First-principles data

Calculations on HfZr₂GeO₈ (space group P4̄m2) (at 4 GPa) with PBEsol yield a volume of 11 Å³ per atom.
Calculations on Ta₃CrVC₅ (space group R3m) with PBE yield a volume of 10 Å³ per atom.